Simulation summary

Compound & Space group & Theory & Density of electronic states g(E) within roughly 0.4 eV on either side of the Fermi level [states/eV per atom] \\
\hline
VZrCN & Pmma, orthorhombic & r²SCAN & 0.495 \\